Mn2BiSb (P-6m2) by r2SCAN meta-GGA => self-consistent anisotropy field B$_a$ at the r2SCAN level 6.2 T, theoretical limit of the maximum energy product (self-consistent r2SCAN) 190 kJ/m³
orthorhombic La$_2$SeS$_2$ (No. 62) by HSE06 hybrid DFT => average volume per atom 26.1 Å³/atom
KBe4As2Se2 (Amm2) by rev-vdW-DF2 => theoretical density 3.35 g cm⁻³, signed distance to the hull of all other phases (positive above) 89 meV atom⁻¹, density of states at the Fermi energy 0.24 per eV per atom
tetragonal MnPt$_3$Si (manganese platinum silicide) (No. 129) by r2SCAN meta-GGA => enthalpy of formation -0.75 eV/atom
GdPd2Ge2 (I4/mmm) by r2SCAN meta-GGA => −ΔE$_{rxn}$ for N$_2$ uptake 2.23 eV per molecule, relative mass taken up as N$_2$ in the first step 2.7 %
MnPdSi (P-62m) by r2SCAN meta-GGA => maximum on-site magnetic moment 3.71 Bohr magnetons, μ_0M_s 0.00 T, magnitude of the spin polarisation P at the Fermi energy 0.0 %, energy by which FM order is favored over the best competing order -5 meV per magnetic atom
AgCdAs (Pnma) by r2SCAN meta-GGA => average volume per atom 20.7 Å³/atom
monoclinic Te$_{18}$Cl$_2$ (No. 5) by HSE06 hybrid DFT => computed energy gap 0.89 eV